Calculated properties

NaCaLaBr6 (space group P3), biaxial ε∥ = -0.75%, (11-20) plane by r2SCAN -> volume per atom 28.1 A^3/atom
Al2AsSb (space group Pmn21) by TASK -> hole effective mass (harmonic mean over directions) 0.337 m_e